First-principles data

According to r2SCAN meta-GGA, CoAl (Pm-3m) (in tension along [221], other stresses relaxed) (remark: run without spin, though a magnetic state lies lower at the highest stress) has a distance between the Co-Al neighbours that the load stretches most (at 12.5% tensile strain) of 2.730 Å and a distance between the Co-Al neighbours that the load stretches most (at 15% tensile strain) of 2.790 Å.